With HSE06, we obtain for monoclinic Lu₃S₄ (space group C2/m) a density of states N(E) averaged over approximately EF ± 0.4 eV of 0.198 states/eV per atom.
With HSE06, we obtain for LaAgMg3In2 (space group P-4m2) a density of states N(E) averaged over approximately EF ± 0.4 eV of 0.378 states/eV per atom, an isotropic shear modulus μ (Hill approximation) of 33.22 GPa, a Hill Young's modulus EH of 81.19 GPa, a Γ-point frequency of the computational cell's topmost phonon branch of 229.2 1/cm, a ΔH_mix relative to LaAgIn₅ (P4/mmm) and LaAgMg₅ (P4/mmm) of -97.78 meV atom⁻¹ and a VRH Poisson's ratio of 0.222.
Calculations on rock-salt HfN (space group Fm-3m) with TM yield a density of states N(E) averaged over approximately EF ± 0.4 eV of 0.298 states/eV per atom.
With HSE06, we obtain for CoIrNi4Cu2 (space group I4/mmm) a density of states N(E) averaged over approximately EF ± 0.4 eV of 0.373 states/eV per atom, an electron spin polarization in an energy window around EF of -41.20 %, a largest local spin magnetic moment μ_spin of 2.440 μ_B and a ΔH_mix relative to CoNi₂Cu (P4/mmm) and IrNi₂Cu (P4/mmm) of -102.7 meV atom⁻¹.
Calculations on HfTi3Zr4N2 (space group Fmmm) with PBEsol yield a density of states N(E) averaged over approximately EF ± 0.4 eV of 0.935 states/eV per atom, an isotropic shear modulus μ (Hill approximation) of 77.09 GPa, a Hill Young's modulus EH of 197.9 GPa, a Γ-point frequency of the computational cell's topmost phonon branch of 543.4 1/cm, a ΔH_mix relative to Hf₂Zr₂N (P4/mmm) and Ti₂Zr₂N (P4/mmm) of 5.879 meV atom⁻¹ and a VRH Poisson's ratio of 0.283.
With r²SCAN+rVV10, we obtain for Ti4Rh3Au5 (space group C2/m) a density of states N(E) averaged over approximately EF ± 0.4 eV of 0.923 states/eV per atom and a ΔH_mix relative to TiRh₂ (Cmmm) and TiAu₂ (Cmmm) of 11.29 meV atom⁻¹.
Calculations on orthorhombic ordered Ba₂Zn₂Si₀.₅Ge₀.₅Pb (space group Imm2) with optB88-vdW yield a density of states N(E) averaged over approximately EF ± 0.4 eV of 0.404 states/eV per atom.
Calculations on CaPt3Al2 (space group P6/mmm) with HSE06 yield a density of states N(E) averaged over approximately EF ± 0.4 eV of 0.209 states/eV per atom and a Γ-point frequency of the computational cell's topmost phonon branch of 393.3 1/cm.
Calculations on monoclinic SrInBi₂ (space group C2/m) with r2SCAN yield a density of states N(E) averaged over approximately EF ± 0.4 eV of 0.435 states/eV per atom.
With optPBE-vdW, we obtain for InSb-IV (space group Cmcm) (+2.4% axial strain in the [100] direction) a density of states N(E) averaged over approximately EF ± 0.4 eV of 0.459 states/eV per atom, an elastic strain energy of 4.406 meV atom⁻¹ and a uniaxial stress (tension positive) of 1.753 GPa.
Calculations on tetragonal YZr₂Pt₃ (space group P4/mmm) with LDA yield a density of states N(E) averaged over approximately EF ± 0.4 eV of 0.859 states/eV per atom.
With PBEsol, we obtain for orthorhombic La₂PdIrIn₄ (space group Amm2) a density of states N(E) averaged over approximately EF ± 0.4 eV of 0.583 states/eV per atom, an isotropic shear modulus μ (Hill approximation) of 29.33 GPa, a Hill Young's modulus EH of 79.19 GPa, a Γ-point frequency of the computational cell's topmost phonon branch of 156.1 1/cm, a ΔH_mix relative to LaIrIn₂ (Cmcm) and LaPdIn₂ (Cmcm) of 5.723 meV atom⁻¹ and a VRH Poisson's ratio of 0.350.
With optB88-vdW, we obtain for monoclinic ordered Hf₁.₂₅Zr₀.₇₅S (space group Cm) a density of states N(E) averaged over approximately EF ± 0.4 eV of 0.376 states/eV per atom.
With optB88-vdW, we obtain for rhombohedral Hg₇Se₅Te₂ (space group R3̄m) (remark: doubtful) a density of states N(E) averaged over approximately EF ± 0.4 eV of 0.444 states/eV per atom.
Calculations on Ta2TiC3 (space group P4/nmm) with WC yield a density of states N(E) averaged over approximately EF ± 0.4 eV of 0.296 states/eV per atom.
With PBEsol, we obtain for monoclinic Y₄GePTe₂ (space group P2/m) a density of states N(E) averaged over approximately EF ± 0.4 eV of 0.281 states/eV per atom and a Γ-point frequency of the computational cell's topmost phonon branch of 278.2 1/cm.